* aqueous-phase hydrolysis of the Si-O linkage by H<sub>3</sub>O⁺ in the Si(OSiH<sub>3</sub>)<sub>3</sub>-OSiH<sub>3</sub> cluster representing SiO<sub>2</sub>, explicit solvation by 3 further H2O, 1 mol dm⁻³ etchant, by an associative mechanism: PBE0-D3(BJ)/SMD//B3LYP-D4 (remark: this method missed its lab check; the change with temperature is unreliable; the vibrations don't confirm a saddle; probably too high, as the hydronium must stay beside the bond) log10 of the reaction rate per bond in 1/s from the Eyring equation at 80 °C with 1 M etchant -3.9, log10 of the reaction rate per bond in 1/s from the Eyring equation at 160 °C with 1 M etchant -2.9
* clean (111) facet of Cu, reaction [C5H7N2]* + Ru(tmm)(CO)3 → [C5H7N2]Ru(tmm)(CO)2* + CO (Ru(tmm)(CO)3 = tricarbonyl(trimethylenemethane)ruthenium) at a full inhibitor layer of 1,3-dimethylimidazol-2-ylidene (bound by IMe → C5H7N2* + ½ H2; 3.4 per nm²), less one molecule per cell,, supercell area 1.48 nm², p<sub>gas</sub> = 10 Pa: transition-state theory on optB88-vdW//r²SCAN+rVV10 (remark: not checked against measurements; from a constrained structure, not a true saddle; with estimated vibrations) log10 of the first-order rate constant for reaction of the adsorbed species, in s⁻¹, at 250 °C -18.2